Computed values

Formula  Symmetry  Case  Theory  Remark  Result  experiment
ordered SnS1.5Se0.5  -  nanosheet  rVV10  -  calculated band gap E_g 0.92 eV  -
Pb3SSe2  Immm  -  PET-MAD-S 1.6 (machine-learned potential)  -  bulk modulus 50 GPa  -
B6Sb  R-3m  -  RPBE+D3  -  hole eff. mass (directional harmonic avg.) 0.522 m₀  -
Li3Cd  Fm-3m  -  SCAN  doubtful: the k-mesh, or the interpolation on it, may be too coarse  density of states within about 0.2 eV of the Fermi energy 0.419 states/eV per atom; average v_F 8.306 10⁵ m/s  -
YNbO4  Cmmm  -  DFT (PBE)  -  hole eff. mass (directional harmonic avg.) 2.359 m₀; Hill shear modulus 76.03 GPa; E_VRH 198.2 GPa  -
Pt4Bi7Sb  R3  -  SevenNet-l3i5 (machine-learned potential)  without LO-TO splitting  highest optical phonon frequency at Γ 148 cm^-1  -
ScTaO4  P21  on the lattice of YTaO4  DFT (PBEsol)  -  nearest-neighbor distance averaged over all atoms 2.032 Å; mean distance d_avg of the 7 nearest atoms from the Sc site 2.231 Å  -
SrCu2S2  I4/mmm  -  DFT (r2SCAN)  doubtful  elastic stiffness coefficient c13 50.07 GPa; elastic stiffness coefficient c33 134.9 GPa; ν (Hill average) 0.336; longitudinal wave velocity of the polycrystalline aggregate 4.702 km s⁻¹; polycrystalline shear wave velocity 2.336 km s⁻¹; Debye temperature from elastic constants 298.9 K  -
In2Ga3AlSb6  Pmm2  -  PET-MAD-S 1.6 (machine-learned potential)  without LO-TO splitting  highest optical phonon frequency at Γ 316 cm^-1  -
layered hexagonal AlN  -  -  PBE+D3(BJ)-ATM  -  calculated band gap E_g 3.42 eV  AlN (phase not stated): band gap 6.2 eV (extrapolated to 0 K, Varshni fit)
AsCl3  P212121  -3% [001] uniaxial strain  rev-vdW-DF2  -  calculated band gap E_g 3.56 eV  -
In  I4/mmm  under 2 GPa  DFT (PBE)  -  in-plane ρ_0 × λ (⊥ c) 6.892 10⁻¹⁶ Ω m²; ρ × λ parallel to the c axis 7.622 10⁻¹⁶ Ω m²  -
RuCoNi  C2/m  -  DFT (PBEsol)  -  cell volume per atom 11.4 Å3/atom  -
HfZr2VN4  Pmm2  -  DFT (PBEsol)  -  net magnetic moment μ 0.13 Bohr magnetons per atom  -
MnFe2Ni9  P4/mmm  +3% equibiaxial strain in (110)  DFT (PBEsol)  -  lattice constant a 3.520 Å; lattice parameter c 10.79 Å; density 8.638 g/cc; nearest-neighbor distance averaged over all atoms 2.431 Å; minimum first-shell distance around Fe 2.431 Å; maximum first-shell Fe–neighbour separation r_max 2.546 Å  -
ordered Ge0.75Si0.25  P-4m2  -  DFT (r2SCAN)  -  bulk modulus 78 GPa  -